{"compound": "Ga₂O₃ in the amorphous phase", "system": "O atom (bonded to 3 Ga; 3.63 Å from the defect) at interstitial H (charge -1; as a hydroxyl; nearest metals Ga at 2.5 Å, Ga at 2.5 Å, Ga at 2.8 Å, Ga at 2.9 Å and Ga at 3.1 Å)", "method": "HSE06 on r2SCAN geometries", "remark": "such values missed their lab check; a learned potential made the glass; metals trap two of the electrons", "quadrupole coupling C_Q of ¹⁷O [MHz]": 5.75}
{"compound": "amorphous oxide of Ga and Zn in the atomic ratio 1:1", "system": "O atom (bonded to 2 Ga and 1 Zn at 1.83 to 1.90 Å) (the lower in coupling of 2 such), melt-quench model no. 8, without defects", "method": "r2SCAN with semicore states", "remark": "such values missed their lab check; a learned potential made the glass; the sign means little, as η is near 1", "quadrupole coupling C_Q of ¹⁷O [MHz]": -3.49}
{"compound": "amorphous In-Ga-Zn-O (In:Ga:Zn = 2:1:3)", "system": "O atom (bonded to 1 In, 1 Ga and 1 Zn at 1.82 to 2.09 Å), melt-quench model no. 7, without defects", "method": "LAK on r2SCAN geometries", "remark": "such values missed their lab check; a learned potential made the glass", "quadrupole coupling C_Q of ¹⁷O [MHz]": 4.47}
{"compound": "amorphous In-Ga-Zn oxide (In:Ga:Zn = 1:4:1)", "system": "O atom (bonded to 1 In and 2 Ga; 2.68 Å from the defect) at an O vacancy (charge 0; the missing O was bonded to 3 Ga; nearest metals Ga at 1.5 Å, Ga at 1.6 Å, Ga at 2.6 Å, Ga at 3.5 Å and Zn at 3.5 Å)", "method": "r2SCAN", "remark": "such values missed their lab check; a learned potential made the glass", "quadrupole coupling C_Q of ¹⁷O [MHz]": 4.35, "field-gradient asymmetry η": 0.75}
{"compound": "amorphous In-Ga-Zn-O (In:Ga:Zn = 1:2:1)", "system": "O atom (bonded to 1 Ga and 3 Zn; 3.76 Å from the defect) at interstitial H (charge -1; as H on metal; nearest metals Ga at 1.6 Å, Zn at 2.1 Å, In at 2.8 Å, Zn at 3.0 Å and Zn at 3.2 Å)", "method": "r2SCAN", "remark": "such values missed their lab check; a learned potential made the glass; usually not the lowest form at this charge", "quadrupole coupling C_Q of ¹⁷O [MHz]": 2.20, "field-gradient asymmetry η": 0.76}
{"compound": "amorphous oxide of In and Ga in the atomic ratio 3:1", "system": "O atom (bonded to 3 In at 2.09 to 2.12 Å), melt-quench model no. 7, without defects", "method": "r2SCAN with semicore states", "remark": "such values missed their lab check; a learned potential made the glass", "quadrupole coupling C_Q of ¹⁷O [MHz]": 3.21}
{"compound": "amorphous oxide of In and Ga in the atomic ratio 1:1", "system": "O atom (neighbours Ga at 1.84 Å (which has 3 O), In at 2.15 Å (6 O), In at 2.16 Å (5 O); 2.44 Å from the defect) at an O vacancy holding one H (charge -1; as H on metal; the missing O was bonded to 2 In and 1 Ga; nearest metals Ga at 1.5 Å, In at 1.8 Å, In at 2.3 Å, Ga at 3.0 Å and Ga at 3.3 Å)", "method": "r2SCAN", "remark": "such values missed their lab check; a learned potential made the glass; it may ionize in a larger cell; metals trap two of the electrons, and in HSE06 such forms are almost never as stable as charge +1; the sign means little, as η is near 1", "quadrupole coupling C_Q of ¹⁷O [MHz]": 4.33, "field-gradient asymmetry η": 0.93}
{"compound": "amorphous In-Zn oxide (In:Zn = 1:2)", "system": "O atom (bonded to 1 In and 3 Zn; 3.15 Å from the defect) at an O vacancy holding one H (charge +1; as H on metal; the missing O was bonded to 1 In and 3 Zn; nearest metals Zn at 1.9 Å, Zn at 1.9 Å, In at 2.4 Å, Zn at 2.8 Å and In at 3.0 Å)", "method": "HSE06 on r2SCAN geometries", "remark": "such values missed their lab check; a learned potential made the glass; includes a lasting rearrangement of the glass", "quadrupole coupling C_Q of ¹⁷O [MHz]": 2.92}
{"compound": "amorphous In-Ga-Zn-O (In:Ga:Zn = 2:3:1)", "system": "O atom (bonded to 2 In, 1 Ga and 1 Zn; 3.72 Å from the defect) at an O vacancy with one H 5.5 Å away (charge +1; as H on metal; the missing O was bonded to 1 In and 2 Ga; the metals nearest to the vacant site are Ga at 1.8 Å, Ga at 2.1 Å, In at 2.3 Å, Ga at 2.8 Å and Ga at 3.3 Å)", "method": "HSE06 on r2SCAN geometries", "remark": "such values missed their lab check; a learned potential made the glass; the sign means little, as η is near 1", "quadrupole coupling C_Q of ¹⁷O [MHz]": -2.38}
{"compound": "amorphous In-Ga oxide (In:Ga = 1:5)", "system": "O atom (bonded to 1 In and 2 Ga; 2.19 Å from the defect) at interstitial H (charge +1; as a hydroxyl; nearest metals Ga at 2.5 Å, In at 2.6 Å, Ga at 2.6 Å, In at 2.6 Å and Ga at 2.7 Å)", "method": "HSE06 on r2SCAN geometries", "remark": "such values missed their lab check; a learned potential made the glass", "quadrupole coupling C_Q of ¹⁷O [MHz]": 5.03}
{"compound": "amorphous In-Ga-Zn-O (In:Ga:Zn = 1:1:2)", "system": "O atom (bonded to 1 In, 2 Ga and 1 Zn; 3.92 Å from the defect) at an O vacancy with one H 4.3 Å away (charge -1; as H on metal; the missing O was bonded to 2 In and 2 Zn; the metals nearest to the vacant site are In at 1.7 Å, Zn at 1.9 Å, Zn at 2.0 Å, Zn at 2.6 Å and Zn at 3.3 Å)", "method": "HSE06 on r2SCAN geometries", "remark": "such values missed their lab check; a learned potential made the glass; it may ionize in a larger cell; metals trap two of the electrons, and in HSE06 such forms are almost never as stable as charge +1; includes a lasting rearrangement of the glass", "quadrupole coupling C_Q of ¹⁷O [MHz]": 2.99}
{"compound": "amorphous oxide of Ga and Zn in the atomic ratio 2:1", "system": "O atom (bonded to 2 Ga and 1 Zn at 1.81 to 1.99 Å), melt-quench model no. 4, without defects", "method": "r2SCAN with semicore states", "remark": "such values missed their lab check; a learned potential made the glass", "quadrupole coupling C_Q of ¹⁷O [MHz]": 5.05}